Simulation summary

[r2SCAN+rVV10] initially bare α-MoO3(010), after replacing 1.5 O per nm² by S, 1.29 nm^2 surface supercell (remark: from a provisional projection; the slab may be too thin): mean S-Mo ICOHP (added S bonded to 1 Mo) = -7.92 eV, mean S-Mo bond order ICOBI (added S bonded to 1 Mo) = 2.02